Computed values

symmetric Σ17 (530)[001] tilt boundary in bcc Mo with Cl atoms at the interface, 1.15 solutes per nm² of boundary / RPBE (remark: the same calculation in r2SCAN missed its lab check) / lowest segregation energy E_seg,min with respect to the most stable solute site in bulk Mo (negative if bound) -1.77 eV